NbSn4S8Se2 (P-3m1), bismuth substitutional on tin (next to 3 S and 3 Se), 1 out of 16 / r2SCAN+D3(BJ) / substitution energy: 1.40 eV
wurtz-stannite Cu2CdSiS4, antimony substitutional on silicon, 1 out of 4 / HSE06 / substitution energy: 2.89 eV
BaRh2SnAs (I4mm), antimony substitutional on arsenic, 1 out of 5 / PET-OMat-S (machine-learned potential) / substitution energy: 0.53 eV
Mg3V2O8 (magnesium orthovanadate) (Cmce), ruthenium substitutional on vanadium, 1 out of 4 / PBEsol / substitution energy: 7.25 eV
Hf5RuZn4 (P4/mmm), niobium substitutional on hafnium (site 1 of 3), 1 out of 20 / HSE06 (remark: doubtful: it includes the strain energy of another functional's geometry) / substitution energy: 0.68 eV
ScO2 (scandium dioxide) (C2/m), zirconium substitutional on scandium, 1 out of 8 / mBEEF (remark: doubtful: it includes the strain energy of another functional's geometry) / substitution energy: 0.71 eV
LaAgSeTe (P2_1/c), iodine substitutional on tellurium, 1 out of 8 / HSE06 (remark: doubtful: it includes the strain energy of another functional's geometry) / substitution energy: 0.90 eV
Co2WSi3 (P-4m2), molybdenum substitutional on tungsten, 1 out of 4 / WC (remark: doubtful: it includes the strain energy of another functional's geometry) / substitution energy: -0.23 eV
Ga7P4As3 (Cm), Ge substituting for As (site 2 of 3), 1 in 9 / HSE06 (remark: doubtful: it includes the strain energy of another functional's geometry) / substitution energy: 1.77 eV
ordered Mg0.125Zn0.875S0.625Se0.375 (P3m1), arsenic substitutional on sulfur (site 5 of 5), 1 out of 15 / PBEsol / substitution energy: 2.69 eV
Nb3MnS6 (P6322), Cd substituting for Mn, 1 in 4 / PET-OMat-S (machine-learned potential) / substitution energy: 0.37 eV
Mg3Zn3S2Te4 (P1), copper substitutional on magnesium (next to 2 S and 2 Te), 1 out of 9 / HSE06 / substitution energy: 2.60 eV
Hg4S2SeTe (I-42m), As substituting for Te, 1 in 4 / BEEF-vdW / substitution energy: 1.02 eV
Ni3Ge2 (P2/c), arsenic substitutional on germanium (6-fold site), 1 out of 12 / r2SCAN+rVV10 / substitution energy: 0.25 eV
NaAg3TiTe4 (P-43m), manganese substitutional on silver, 1 out of 12 / PBEsol / substitution energy: 0.71 eV
TiTa2Mo (Immm), zirconium substitutional on tantalum, 1 out of 18 / SOGGA11 (remark: doubtful: it includes the strain energy of another functional's geometry) / substitution energy: 0.37 eV
ordered Ge0.2Si0.8 (I4_1/amd), phosphorus substitutional on germanium, 1 out of 10 / HSE06 (remark: doubtful: it includes the strain energy of another functional's geometry) / substitution energy: 0.45 eV
Hg5ZnS3Se3 (P3m1), iodine substitutional on selenium (site 1 of 3), 1 out of 9 / MACE-MPA-0+D3(BJ) (machine-learned potential) / substitution energy: -0.29 eV
ordered In0.5Al0.5N (R3m), carbon substitutional on nitrogen (next to 1 Al and 3 In), 1 out of 16 / LDA (remark: doubtful: it includes the strain energy of another functional's geometry) / substitution energy: 3.98 eV
La2Pd3IrSn4 (C222), nickel substitutional on palladium (4-fold site), 1 out of 9 / SevenNet-0 (machine-learned potential) / substitution energy: 0.40 eV
Sn3Ge8Si (Cm), C substituting for Ge (site 8 of 8), 1 in 24 / PET-OMat-S+D3(BJ) (machine-learned potential) / substitution energy: 2.78 eV
MoN (molybdenum mononitride) (P31c), platinum substitutional on molybdenum (site 1 of 2), 1 out of 24 / HSE06 (remark: doubtful: a reported test of magnetic order or of stability may not show what is said of it) / substitution energy: 4.54 eV
Sc2Pt3CuSi4 (P-4m2), Co substituting for Pt (12-fold site), 1 in 12 / TM (remark: doubtful: it includes the strain energy of another functional's geometry) / substitution energy: 0.83 eV
B1 hafnium carbide, iridium substitutional on hafnium, 1 out of 16 / HSE06 / substitution energy: 4.64 eV